- orthorhombic Ir3RuSi8 (space group Cmmm): r2SCAN density of states N(E) averaged over approximately EF ± 0.4 eV 0.401 states/eV per atom
- cubic Ga2NiLi (space group Fm-3m), copper dopant on a nickel site, 1 of 8 replaced: PBEsol density of states N(E) averaged over approximately EF ± 0.4 eV 0.255 states/eV per atom
- monoclinic Si3CGe2 (space group Cm), arsenic dopant on a germanium site (site 4 of 4), 12.5% As doping: LDA density of states N(E) averaged over approximately EF ± 0.4 eV 0.137 states/eV per atom
- Ni5Au7AgIn3 (space group Amm2): PBEsol density of states N(E) averaged over approximately EF ± 0.4 eV 0.624 states/eV per atom
- A15 Nb3Ga (space group Pm-3n): r2SCAN density of states N(E) averaged over approximately EF ± 0.4 eV 1.203 states/eV per atom
- Ti3SeS2 (space group P-6m2), Hf substituting for Ti (next to 3 S and 3 Se), 1 in 12: revPBE density of states N(E) averaged over approximately EF ± 0.4 eV 0.353 states/eV per atom
- tetragonal Ni3Co3Fe2 (space group P4mm), ruthenium dopant on an iron site (next to 4 Co and 8 Ni), 12.5% Ru doping: PBEsol density of states N(E) averaged over approximately EF ± 0.4 eV 1.003 states/eV per atom, spin polarisation in the vicinity of the Fermi level -35.35 %, total magnetic moment per cell 45.2 μB, maximum spin magnetic moment on a single atom 2.768 μB
- cubic ordered Sc3Mg0.5Cd0.5C (space group Fm-3m), tin dopant on a magnesium site, 1 of 4 replaced: PBE (remark: doubtful) density of states N(E) averaged over approximately EF ± 0.4 eV 0.829 states/eV per atom
- cubic Ni4MgCa (space group F-43m): PBEsol density of states N(E) averaged over approximately EF ± 0.4 eV 0.904 states/eV per atom
- rock salt hafnium nitride (space group Fm-3m): PBE density of states N(E) averaged over approximately EF ± 0.4 eV 0.307 states/eV per atom
- trigonal Al2Ga (space group P-3m1): rSCAN (remark: doubtful) density of states N(E) averaged over approximately EF ± 0.4 eV 0.295 states/eV per atom
- NbMoAl10 (space group R-3), neutral Mo vacancy, 48-atom cell: rVV10 density of states N(E) averaged over approximately EF ± 0.4 eV 0.277 states/eV per atom